formula; system; theory; remark; result
H3PO4-mediated Ta–O bond scission in the Ta2O5 model cluster TaO(OH)2-OTaO(OH)2 in water; 6 added explicit waters, c(etchant) = 1 mol/L, via initial addition of the new group to the metal; r²SCAN-D4/SMD//B3LYP-D4; "this method missed its lab check; the metal has fewer neighbors than in many solids, so may react far more easily than its film; the metal may hold too few waters; ωB97M-V's barriers on metals are below measured ones; forms with a further bridge, which can be much lower, were left out"; "Gibbs energy barrier at 25 °C (largest rise from the reactants or any minimum reached first) 64.5 kJ/mol; log10 of the Eyring rate per bond in s⁻¹ (25 °C, 1 mol/L of etchant) 1.5"
the aqueous oxidation of the Si-C bond of Si(OSiH3)2(OH)-CH3 (a cluster model of a low-k organosilicate) by HO2⁻; 3 further explicit waters, etchant at 1 mol/L, multistep oxidation; PBE0-D3(BJ)/SMD//B3LYP-D4; this method missed its lab check; "Gibbs energy barrier at 25 °C (largest rise from the reactants or any minimum reached first) 116.9 kJ/mol; log10 of the Eyring rate per bond in s⁻¹ (25 °C, 1 mol/L of etchant) -7.7"
oxidation of the Si–Si bond in the silicon cluster model Si(OH)3–SiF3 by aqueous peracetic acid; 3 more waters included explicitly, 1 mol dm⁻³ etchant, oxidation proceeds stepwise; LC-ωPBE-D3(BJ)/SMD//B3LYP-D4; this method missed its lab check; "Gibbs energy barrier at 25 °C (largest rise from the reactants or any minimum reached first) 49.4 kJ/mol; log10 of the Eyring rate per bond in s⁻¹ (25 °C, 1 mol/L of etchant) 4.1"
the aqueous cleavage of the In-N bond of In(OH)2(H2O)-NHIn(OH)2(H2O) (a cluster model of InN) by HCl; 3 further explicit waters, etchant at 1 mol/L, its parts already together, a path on which the metal first binds the new group; PBE0-D3(BJ)/SMD//B3LYP-D4; "this method missed its lab check; the metal has fewer neighbors than in many solids, so may react far more easily than its film; the metal may hold too few waters; ωB97M-V's barriers on metals are below measured ones; forms with a further bridge, which can be much lower, were left out"; "Gibbs energy barrier at 25 °C (largest rise from the reactants or any minimum reached first) 54.9 kJ/mol; log10 of the Eyring rate per bond in s⁻¹ (25 °C, 1 mol/L of preassociated etchant) 3.2"
the aqueous cleavage of the Si-Si bond of SiF-Si at a corner of a ten-atom cage cut from silicon and capped with H, as on a (111) face (a cluster model of silicon) by water (helped by H3PO4); 3 further explicit waters, etchant at 1 mol/L, an alternative to the lowest path found, associative path; ωB97M-V/SMD//B3LYP-D4; "this method missed its lab check; rough, as a constrained structure stands in for a saddle"; Gibbs energy barrier at 25 °C (largest rise from the reactants or any minimum reached first) 109.0 kJ/mol
H3PO4-mediated aqueous Si–N bond hydrolysis in the Si(OSiH3)(NH2)2-NHSiH3 cluster model of SiO_xN_y; 3 additional explicit H₂O, etchant at 1 mol L⁻¹, associative reaction path; r²SCAN-D4/SMD//B3LYP-D4; "this method missed its lab check; probably overstates the barrier, as another protonated group would leave first; another of the molecules may react from a side branch more easily; ωB97M-V's Si-N barriers are far below those from measured etch rates"; "Gibbs energy barrier at 25 °C (largest rise from the reactants or any minimum reached first) 55.2 kJ/mol; log10 of the Eyring rate per bond in s⁻¹ (25 °C, 1 mol/L of etchant) 3.1"
Zr–O bond cleavage by H3PO4 in the zirconium silicate cluster model ZrF3-OSi(OH)3 in aqueous solution; 3 added explicit waters, c(etchant) = 1 mol/L, via initial addition of the new group to the metal; r²SCAN-D4/SMD//B3LYP-D4; "this method missed its lab check; the metal has fewer neighbors than in many solids, so may react far more easily than its film; the metal may hold too few waters; ωB97M-V's barriers on metals are below measured ones; forms with a further bridge, which can be much lower, were left out"; "Gibbs energy barrier at 25 °C (largest rise from the reactants or any minimum reached first) 30.9 kJ/mol; log10 of the Eyring rate per bond in s⁻¹ (25 °C, 1 mol/L of etchant) 7.4"
the aqueous oxidation of the Ge-Si bond of GeH2(OH)-SiH3 (a cluster model of SiGe) by H2O2 with HCl; 3 further explicit waters, etchant at 1 mol/L, its parts already together, multistep oxidation; r²SCAN-D4/SMD//B3LYP-D4; "this method missed its lab check; ωB97M-V's barriers for Ge and SiGe are far above those from measured etch rates"; "Gibbs energy barrier at 25 °C (largest rise from the reactants or any minimum reached first) 74.3 kJ/mol; log10 of the Eyring rate per bond in s⁻¹ (25 °C, 1 mol/L of preassociated etchant) -0.2"
the aqueous cleavage of the Si-O bond of Si(OH)3-OH by water (helped by NH4⁺); 3 further explicit waters, etchant at 1 mol/L, an alternative to the lowest path found, associative path; DLPNO-CCSD(T)/CBS//B3LYP-D4 plus ωB97M-V/SMD solvation; this method missed its lab check; Gibbs energy barrier at 25 °C (largest rise from the reactants or any minimum reached first) 99.3 kJ/mol
Si–N bond cleavage by H3PO4 together with H3O⁺ in the silicon nitride cluster model Si(NHSiH3)2(NH2)-NH2 in aqueous solution; 1 M pre-complexed etchant, +3 explicit H2O, associative route; ωB97M-V/C-PCM//B3LYP-D4; "this method missed its lab check; ωB97M-V's Si-N barriers are far below those from measured etch rates"; "Gibbs energy barrier at 25 °C (largest rise from the reactants or any minimum reached first) 20.6 kJ/mol; log10 of the Eyring rate per bond in s⁻¹ (25 °C, 1 mol/L of preassociated etchant) 9.2"
germanium–germanium bond cleavage of Ge(OGeH3)3–GeH3 by HF2⁻ in water, modelling germanium under its native oxide; 3 additional explicit H₂O, etchant at 1 mol L⁻¹, associative reaction path; LC-ωPBE-D3(BJ)/SMD//B3LYP-D4; "this method missed its lab check; rough, as its top isn't a saddle; ωB97M-V's barriers for Ge and SiGe are far above those from measured etch rates"; "Gibbs energy barrier at 25 °C (largest rise from the reactants or any minimum reached first) 160.5 kJ/mol; log10 of the Eyring rate per bond in s⁻¹ (25 °C, 1 mol/L of etchant) -15.3"
the aqueous oxidation of the Cd-S bond of Cd(OH)(H2O)2-SH (a cluster model of CdS) by H2O2; 3 further explicit waters, etchant at 1 mol/L, an alternative to the lowest path found, multistep oxidation; ωB97M-V/C-PCM//B3LYP-D4; "this method missed its lab check; a structure keeps a stray imaginary mode; probably too high, as this functional overestimates saddles with a long O-O bond; the metal has fewer neighbors than in many solids, so may react far more easily than its film; the metal may hold too few waters; ωB97M-V's barriers on metals are below measured ones"; Gibbs energy barrier at 25 °C (largest rise from the reactants or any minimum reached first) 132.3 kJ/mol
aqueous cleavage of the Ge-H bond of Ge(GeH3)3-H (a cluster model of germanium) by HF with H3O⁺; direct mechanism with no adduct intermediate, 3 additional explicit waters, preformed etchant complex at 1 mol/L; ωB97M-V/C-PCM//B3LYP-D4; "this method missed its lab check; ωB97M-V's barriers for Ge and SiGe are far above those from measured etch rates"; "Gibbs energy barrier at 25 °C (largest rise from the reactants or any minimum reached first) 143.6 kJ/mol; log10 of the Eyring rate per bond in s⁻¹ (25 °C, 1 mol/L of preassociated etchant) -12.4"
acid hydrolysis of the Si–Si bond in the silicon cluster model SiH(OH)2-SiH3 by H3O⁺ in aqueous solution; with 3 extra water molecules treated explicitly, 1 mol L⁻¹ etchant, direct pathway involving no adduct; DLPNO-CCSD(T)/CBS//B3LYP-D4 plus ωB97M-V/SMD solvation; "this method missed its lab check; probably too high, as the hydronium must stay beside the bond"; "Gibbs energy barrier at 25 °C (largest rise from the reactants or any minimum reached first) 153.6 kJ/mol; log10 of the Eyring rate per bond in s⁻¹ (25 °C, 1 mol/L of etchant) -14.1"
the aqueous cleavage of the Si-O bond of Si(CH3)2-O in the ring Si(CH3)2O(SiH2O)3 (a cluster model of a low-k organosilicate) by OH⁻; 3 further explicit waters, etchant at 1 mol/L, associative path; ωB97M-V/C-PCM//B3LYP-D4; this method missed its lab check; "Gibbs energy barrier at 25 °C (largest rise from the reactants or any minimum reached first) 65.4 kJ/mol; log10 of the Eyring rate per bond in s⁻¹ (25 °C, 1 mol/L of etchant) 1.3"
the aqueous cleavage of the Si-N bond of Si(NHSiH3)2(NH2)-NH2 (a cluster model of silicon nitride) by H2PO4⁻; 3 further explicit waters, etchant at 1 mol/L, an alternative to the lowest path found, associative path; ωB97M-V/C-PCM//B3LYP-D4; "this method missed its lab check; ωB97M-V's Si-N barriers are far below those from measured etch rates"; Gibbs energy barrier at 25 °C (largest rise from the reactants or any minimum reached first) 49.7 kJ/mol